PET-OMat-S (machine-learned potential) gives W3CrN4 in P3m1 (remark: without LO-TO splitting) a highest Γ-point phonon frequency of 708 cm⁻¹.
rev-vdW-DF2 predicts that h-BN in P63/mmc (+1% uniaxial strain along [1-100]) has a strain averaged over the two transverse directions of -0.083 %.